Calculated properties

stishovite (SiO2), (001) face, 4.0 Å film by non-SCC DFTB (tight binding) -> surface energy σ 2.45 J m-2; vs experimental value: SiO2 (phase not stated): mean surface energy 0.3 J/m²